DFT results

crystal	symmetry	case	theory	result
ZnCaSrP2	Cmc21, No. 36	-	HSE	assured electron Fermi-surface complexity factor Nv*K* at the HSE06 level 3.7; assured conduction-band density of states effective mass at the HSE06 level 1.34 m₀; smallest HSE06 direct gap between the first and second conduction bands near the band edge (up to 5 eV) 1.09 eV; larger of the average electron and hole effective masses in HSE06 0.56 m₀
CuAlTe2	I-42d	carriers: holes	full matrix elements in PBEsol, on HSE06's bands	mobility of holes computed using the full matrix elements 300 cm²/Vs
SiAsTe3	R-3	-	HSE	calculated band-gap energy 1.73 eV
CuCo3N	Pm-3m, No. 221	-	OFR2	atomic volume 10.2 Å3/atom